Simulation summary

We ran r²SCAN on orthorhombic Sr-In compound Sr2In (space group Pnma) and found that its interband imaginary permittivity ε″ at 0.5 eV is 41, its interband imaginary permittivity ε″ at 0.75 eV is 27, its interband imaginary permittivity ε″ at 1 eV is 18, its interband imaginary permittivity ε″ at 1.25 eV is 22, its interband imaginary permittivity ε″ at 1.5 eV is 22 and its interband imaginary permittivity ε″ at 2 eV is 15.
We ran r²SCAN on orthorhombic Sr-Ga-Al compound Sr2Ga5Al3 (space group Ibam) and found that its interband imaginary permittivity ε″ at 3 eV is 23 and its interband imaginary permittivity ε″ at 5 eV is 4.6.
We ran r²SCAN on tetragonal Ba-Ca-Cu compound Ba2CaCu2 (space group P4/mbm) and found that its interband imaginary permittivity ε″ at 3 eV is 5.6 and its interband imaginary permittivity ε″ at 5 eV is 2.5.
When tetragonal Sc5SnS4 (scandium tin sulfide) (space group I4/m) is calculated with r²SCAN, the interband imaginary permittivity ε″ at 3 eV is 7.6 and the interband imaginary permittivity ε″ at 5 eV is 5.2.
We ran r²SCAN on tetragonal La2Pt4Ga3As (lanthanum platinum gallium arsenide) (space group P-4m2) and found that its interband imaginary permittivity ε″ at 0.5 eV is 84, its interband imaginary permittivity ε″ at 0.75 eV is 51, its interband imaginary permittivity ε″ at 1 eV is 40, its interband imaginary permittivity ε″ at 1.25 eV is 27, its interband imaginary permittivity ε″ at 1.5 eV is 20 and its interband imaginary permittivity ε″ at 2 eV is 13.
When hexagonal Sr-Au-Sn compound Sr2Au6Sn3 (space group P-62m) is calculated with r²SCAN, the interband imaginary permittivity ε″ at 0.5 eV is 70, the interband imaginary permittivity ε″ at 0.75 eV is 45, the interband imaginary permittivity ε″ at 1 eV is 40, the interband imaginary permittivity ε″ at 1.25 eV is 26, the interband imaginary permittivity ε″ at 1.5 eV is 26 and the interband imaginary permittivity ε″ at 2 eV is 17.
We ran r²SCAN on Ti5Mn4Ag (space group P4/mmm) and found that its interband imaginary permittivity ε″ at 3 eV is 22 and its interband imaginary permittivity ε″ at 5 eV is 8.9.
When HfNi3Ga2 (space group P63/mmc) is calculated with r²SCAN, the interband imaginary permittivity ε″ at 0.5 eV is 83, the interband imaginary permittivity ε″ at 0.75 eV is 37, the interband imaginary permittivity ε″ at 1 eV is 26, the interband imaginary permittivity ε″ at 1.25 eV is 17, the interband imaginary permittivity ε″ at 1.5 eV is 13 and the interband imaginary permittivity ε″ at 2 eV is 18.
When trigonal Zr-Au-Bi compound Zr10AuBi6 (space group P-31m) is calculated with r²SCAN, the interband imaginary permittivity ε″ at 3 eV is 13 and the interband imaginary permittivity ε″ at 5 eV is 14.
We ran r²SCAN on orthorhombic Fe-Co compound Fe3Co (space group Cmcm) and found that its interband imaginary permittivity ε″ at 3 eV is 16 and its interband imaginary permittivity ε″ at 5 eV is 5.9.
When orthorhombic Th2CoC (thorium cobalt carbide) (space group Cmcm) is calculated with r²SCAN, the interband imaginary permittivity ε″ at 3 eV is 13 and the interband imaginary permittivity ε″ at 5 eV is 8.6.
We ran r²SCAN on ThZn4Ga3 (space group P4/mmm) and found that its interband imaginary permittivity ε″ at 3 eV is 21 and its interband imaginary permittivity ε″ at 5 eV is 8.7.
When rocksalt YBi (space group Fm-3m) is calculated with r²SCAN+rVV10, the interband imaginary permittivity ε″ at 0.5 eV is 5.6, the interband imaginary permittivity ε″ at 0.75 eV is 1.0, the interband imaginary permittivity ε″ at 1 eV is 7.5, the interband imaginary permittivity ε″ at 1.25 eV is 16, the interband imaginary permittivity ε″ at 1.5 eV is 14 and the interband imaginary permittivity ε″ at 2 eV is 13.
When monoclinic Ba2Pd6ZnAs (barium palladium zinc arsenide) (space group C2/m) is calculated with r²SCAN, the interband imaginary permittivity ε″ at 3 eV is 11 and the interband imaginary permittivity ε″ at 5 eV is 4.7.
We ran r²SCAN on hexagonal Ta-Cr-Cu compound Ta2Cr3Cu (space group P6_3/mmc) and found that its interband imaginary permittivity ε″ at 0.5 eV is 100, its interband imaginary permittivity ε″ at 0.75 eV is 57, its interband imaginary permittivity ε″ at 1 eV is 39, its interband imaginary permittivity ε″ at 1.25 eV is 36, its interband imaginary permittivity ε″ at 1.5 eV is 37 and its interband imaginary permittivity ε″ at 2 eV is 34.
When tetragonal Ni-Cu-Al compound Ni5Cu2Al (space group I4/mmm) is calculated with r²SCAN, the interband imaginary permittivity ε″ at 0.5 eV is 70, the interband imaginary permittivity ε″ at 0.75 eV is 66, the interband imaginary permittivity ε″ at 1 eV is 55, the interband imaginary permittivity ε″ at 1.25 eV is 40, the interband imaginary permittivity ε″ at 1.5 eV is 34 and the interband imaginary permittivity ε″ at 2 eV is 20.
When orthorhombic Mg2Pt5Sb (magnesium platinum antimonide) (space group Pbam) is calculated with r²SCAN, the interband imaginary permittivity ε″ at 3 eV is 12 and the interband imaginary permittivity ε″ at 5 eV is 6.6.
We ran r²SCAN on orthorhombic Sr-Pt-Al compound SrPtAl2 (space group Cmcm) and found that its interband imaginary permittivity ε″ at 0.5 eV is 55, its interband imaginary permittivity ε″ at 0.75 eV is 36, its interband imaginary permittivity ε″ at 1 eV is 26, its interband imaginary permittivity ε″ at 1.25 eV is 17, its interband imaginary permittivity ε″ at 1.5 eV is 18 and its interband imaginary permittivity ε″ at 2 eV is 10.
We ran r²SCAN on YSc2ZrN4 (space group P2/m) and found that its interband imaginary permittivity ε″ at 0.5 eV is 0.28, its interband imaginary permittivity ε″ at 0.75 eV is 0.12, its interband imaginary permittivity ε″ at 1 eV is 2.5, its interband imaginary permittivity ε″ at 1.25 eV is 0.67, its interband imaginary permittivity ε″ at 1.5 eV is 0.30 and its interband imaginary permittivity ε″ at 2 eV is 0.13.
When Ta3Ga (space group I-4) is calculated with r²SCAN, the interband imaginary permittivity ε″ at 0.5 eV is 76, the interband imaginary permittivity ε″ at 0.75 eV is 52, the interband imaginary permittivity ε″ at 1 eV is 42, the interband imaginary permittivity ε″ at 1.25 eV is 35, the interband imaginary permittivity ε″ at 1.5 eV is 30 and the interband imaginary permittivity ε″ at 2 eV is 23.
When orthorhombic Y-Ir-Ag-Ga compound Y2IrAgGa4 (space group Amm2) is calculated with r²SCAN, the interband imaginary permittivity ε″ at 3 eV is 16 and the interband imaginary permittivity ε″ at 5 eV is 9.7.
We ran r²SCAN on SrCu8P4 (space group I4/m) and found that its interband imaginary permittivity ε″ at 0.5 eV is 30, its interband imaginary permittivity ε″ at 0.75 eV is 11, its interband imaginary permittivity ε″ at 1 eV is 7.8, its interband imaginary permittivity ε″ at 1.25 eV is 10, its interband imaginary permittivity ε″ at 1.5 eV is 13 and its interband imaginary permittivity ε″ at 2 eV is 11.
We ran r²SCAN on orthorhombic Ta-Co-Ni compound Ta2Co3Ni3 (space group Pmmm) and found that its interband imaginary permittivity ε″ at 3 eV is 31 and its interband imaginary permittivity ε″ at 5 eV is 8.0.
We ran r²SCAN on orthorhombic Y-Au-In compound YAu6In (space group Pmm2) and found that its interband imaginary permittivity ε″ at 0.5 eV is 63, its interband imaginary permittivity ε″ at 0.75 eV is 67, its interband imaginary permittivity ε″ at 1 eV is 51, its interband imaginary permittivity ε″ at 1.25 eV is 39, its interband imaginary permittivity ε″ at 1.5 eV is 31 and its interband imaginary permittivity ε″ at 2 eV is 17.